## YPt5Al2 (I4/mmm)
r2SCAN meta-GGA results
rigidity modulus: 74 GPa
Young's modulus (Y): 196 GPa

## Ba3Nb16O23 (Cmmm)
r2SCAN meta-GGA results
bulk elastic modulus: 195 GPa

## AgScSeS (P3m1)
at 0 K, r2SCAN results
largest component of the clamped Pockels tensor: 2.94 pm/V
maximum clamped electro-optic figure of merit n³r/ε (ε along the field): 3.64 pm/V
maximum n³r (clamped): 65.7 pm/V

## Li2CaGeO4 (I-42m)
r2SCAN meta-GGA results
formation enthalpy: -2.45 eV/atom

## CuZn2AlS4 (I-42m), (110)-oriented surface
r2SCAN meta-GGA results
γ_surf: 0.61 J/m2

## ZrAuGa (P-6m2)
r2SCAN meta-GGA results
volume per atom: 18.5 Å³/atom

## BaMg2S3 (Immm)
Boltzmann equation in r2SCAN results
coherence fraction κ_C/(κ_P + κ_C) at 300 K from r2SCAN BTE calculations: 7.42 %
κ_L,max/κ_L,min at 300 K (r2SCAN, BTE): 1.58
r2SCAN BTE phonon thermal conductivity κ_ph in the direction of poorest heat conduction at 300 K: 2.71 W/mK
mean relative phonon linewidth at 300 K (BTE, r2SCAN): 2.90 %
lattice thermal conductivity (κ_xx + κ_yy + κ_zz)/3 at 300 K (r2SCAN, BTE): 3.39 W/mK
direction-averaged κ_L (r2SCAN, 300 K, 20 nm grains): 1.94 W/mK

## TiP2 (Pnma)
r2SCAN meta-GGA results
intrinsic (phonon-limited) resistivity along the easy transport direction at 300 K: 35.02 uOhm cm

## In2GeTe (I-42d)
DFT (PBEsol) results
volume per atom: 32.3 Å³/atom

## Mg2PN3 (Cmc21)
Boltzmann equation in r2SCAN results
coherence fraction κ_C/(κ_P + κ_C) at 300 K from r2SCAN BTE calculations: 1.45 %
κ_L,max/κ_L,min at 300 K (r2SCAN, BTE): 1.43
r2SCAN BTE phonon thermal conductivity κ_ph in the direction of poorest heat conduction at 300 K: 22.40 W/mK
mean relative phonon linewidth at 300 K (BTE, r2SCAN): 0.90 %
isotropic average of the lattice thermal conductivity at 300 K at the r2SCAN level: 27.8 W/mK

## double perovskite Ca2ScTaO6
r2SCAN meta-GGA results
volume per atom: 12.2 Å³/atom

## BeAl2SiN4 (Pc)
HSE06 hybrid DFT results
calculated minimum vertical gap between the valence and conduction bands: 6.54 eV

## GdCu6O8Cl (Fm-3m)
Boltzmann equation in r2SCAN+U results
mean relative phonon linewidth at 300 K (r2SCAN+U): 2.6 %

## Gd3Sc2Ga3O12 (Ia-3d)
HSE06 hybrid DFT results
calculated band-gap energy: 5.36 eV
measured: band gap = 6.4 eV (garnet, 298 K)

## NbNi4 (Imma)
r2SCAN meta-GGA results
formation enthalpy: -0.17 eV/atom

## Pr2AgSi3 (P6/mmm)
r2SCAN meta-GGA results
density: 6.00 g cm⁻³
energy relative to the most stable decomposition products: -37 meV/atom
electronic density of states at the Fermi level N(E_F): 0.34 per eV per atom

## Li5H4 (P-3m1)
r2SCAN+rVV10 results
minimum plasma frequency over polarization directions: 0.67 eV
intermediate principal plasma energy normalized to the largest: 1
α_sol (flat surface): 68 %
luminous transmittance in daylight (10 nm film): 88 %
−ε′/ε″ (633 nm): 0.00
reflectance at 633 nm: 7 %

## Ti3WMo2B4 (Amm2)
phonons alone in r2SCAN, at 300 K results
electron λ_mfp (300 K, r2SCAN): 16.9 nm

## Y3Pd2Au3 (P4/mmm)
r2SCAN, with independent particles results
imaginary part of the film's refractive index at 248 nm: 2.24
film RI at 248 nm: 2.32

## AlTi3N2 MAX phase
r2SCAN, quasi-harmonic to first order results
mean linear thermal expansion coefficient at 300 K from r2SCAN: 7.5 10⁻⁶/K
average linear thermal expansion coefficient from 300 to 1000 K calculated with r2SCAN: 8.9 10⁻⁶/K
thermodynamic Gruneisen parameter γ_th at T = 300 K from the r2SCAN meta-GGA: 1.53
α_V B_T (300 K, r²SCAN): 4.18 MPa/K

## Sc3IrO6 (R-3)
HSE06 hybrid DFT results
formation enthalpy: -2.95 eV/atom

## rhombohedral MoB2
G0W0 from r2SCAN results
hot-electron lifetime at 2 eV (G0W0): 9.8 fs
electron IMFP at 2 eV (G0W0): 4.2 nm
electron IMFP at 5 eV (G0W0): 1.5 nm
G0W0 quasiparticle lifetime of holes 2 eV below the Fermi level: 12.3 fs
G0W0 hole inelastic mean free path at 2 eV: 4.2 nm

## Sn2MoO6 (P42/mnm)
r2SCAN meta-GGA results
remark: without scattering by spins
a-axis lattice thermal conductivity at 300 K (r2SCAN, phonon BTE): 16.63 W/mK
κ_lat,b (300 K, BTE, r2SCAN): 16.63 W/mK
lattice contribution to the c-axis thermal conductivity at 300 K from Boltzmann transport theory at the r2SCAN level: 15.15 W/mK
average lattice thermal conductivity κ_L at 300 K without isotope scattering (Boltzmann transport equation, r2SCAN): 16.64 W/mK
maximum directional lattice thermal conductivity at 300 K from the Boltzmann transport equation with r2SCAN: 16.63 W/mK

## V2Si2O7 (P-1)
r2SCAN+U results
rigidity modulus: 80 GPa
Young's modulus (Y): 209 GPa